Calculated properties

When gaseous MnBr(CO)3⁺ (sextet, cation of: bromotricarbonylmanganese) is calculated with ωB97X-D3(BJ), the d(Mn–Br) is 2.297 Å, the r(Mn-C) (center to ligand) is 2.299 Å, the min ∠Br-Mn-C is 110 degrees, the widest Br–Mn–C angle is 111 degrees, the smallest angle between two Mn–C bonds at the same Mn atom is 108 degrees and the maximum C-Mn-C angle is 109 degrees.